ilmenite-type CuVO3 (R-3) / DFT (r2SCAN) / ρ_calc: 5.47 g/cc / cohesion energy: 5.33 eV/atom
Na2CoFeO6 (C2/m) / DFT (r2SCAN) (remark: the magnetic order is undecided) / magnetic moment: 0.5 Bohr magnetons per atom
YMn2Co (Pnma) / DFT (r2SCAN) / ρ_calc: 6.10 g/cc / energy above the lowest-energy combination of other phases: 120 meV atom⁻¹ / cohesion energy: 3.88 eV/atom / N(EF): 0.65 per eV per atom
WMo3N6 (P-62m) / DFT (r2SCAN) / ρ_calc: 8.39 g/cc / energy above the lowest-energy combination of other phases: 25 meV atom⁻¹ / cohesion energy: 5.87 eV/atom / N(EF): 0.07 per eV per atom